Simulation summary

HSE06 + SOC predicts that holes in monoclinic SiAs (C2/m) has a maximum S²σ/τ at 300 K of 9.8 ×10¹⁰ W/(m K² s), a maximum S²σ/τ at 600 K of 17 ×10¹⁰ W/(m K² s) and a maximum S²σ/τ at 900 K of 23 ×10¹⁰ W/(m K² s). r2SCAN + SOC predicts that n-type conduction in rhombohedral zinc phosphorus triselenide (Zn2P2Se6) (R-3) has a maximum S²σ/τ at 300 K of 10 ×10¹⁰ W/(m K² s), a maximum S²σ/τ at 600 K of 33 ×10¹⁰ W/(m K² s) and a maximum S²σ/τ at 900 K of 55 ×10¹⁰ W/(m K² s).